crystal & symmetry & system & theory & result \\
\hline
La4Si2O7S3 & I41/amd & La vacancy, site 16h at 0 0.01 0.34 & r²SCAN with HSE06 band edges & zero-phonon line for electron capture in charge state -2 2.51 eV; Franck–Condon shift for electron capture at charge -2 0.73 eV; mean phonon energy E$_{ph}$ for capture of an electron by the -2 charge state 50 meV; Huang–Rhys factor (lower bound) for electron capture in the -2 charge state 14.7; classical barrier height E$_{b}$ for radiationless electron capture at defect charge -2 1.07 eV; free-to-bound emission peak (radiative electron capture, initial q = -2) 1.77 eV \\
SrZnV$_{2}$O$_{7}$(10$\bar{1}$) & P2$_{1}$/c, No. 14 & O termination above ZnO and VO, from the bulk band edges & DFT (r2SCAN) & EA 4.25 eV \\